Crystal	System	Functional	Remark	Result
one H2S molecule on suspended graphene with a pore of one removed hexagon (six atoms)	dissociatively chemisorbed	r2SCAN+rVV10	one such state, which may not be the lowest	centre-of-mass height above the mid-plane of the sheet 0.00 Å; in-plane c.m. offset from the middle of the defect 1.13 Å; Bader charge of the molecule's atoms together 0.28 e; smallest separation between sulfur in the molecule and carbon in the sheet 1.78 Å; smallest separation between hydrogen in the molecule and carbon in the sheet 1.08 Å; longest S-H distance between the molecule's formerly bonded atoms 2.980 Å
HCl (one molecule) on free-standing 1H-MoS2 monolayer with a ring pore of three Mo and three S columns	dissociatively chemisorbed	r2SCAN+rVV10	one such state, which may not be the lowest	centre-of-mass height above the mid-plane of the sheet 0.31 Å; in-plane c.m. offset from the middle of the defect 1.29 Å; Bader charge of the molecule's atoms together -0.53 e; smallest separation between chlorine in the molecule and molybdenum in the sheet 2.32 Å; smallest separation between hydrogen in the molecule and sulfur in the sheet 1.35 Å; Cl-H distance between the molecule's formerly bonded atoms 2.369 Å